Simulation summary

NbP (space group I4$_{1}$md, #109), freestanding (112) thin film (t = 0.66 nm), 6 atomic layers, unlike faces with the top one Nb-terminated, with 3.4 Cl atoms/nm² adsorbed in an ordered layer on the top face / PBEsol on rescaled r²SCAN geometries (remark: not checked against measurements) / [E(slab + n Cl) − E(slab) − (n/2) E(Cl$_{2}$)]/n without ZPE -3.27 eV
PtAl (space group P213), free-standing 0.73 nm thick (100) film, 6 atomic layers, both faces Al/Pt-terminated and cut 0.92 Å above the next Al/Pt layer, with 4.2 Cl atoms/nm² adsorbed in an ordered layer on the top face / RPBE on rescaled r²SCAN geometries (remark: not checked against measurements) / [E(slab + n Cl) − E(slab) − (n/2) E(Cl$_{2}$)]/n without ZPE -1.80 eV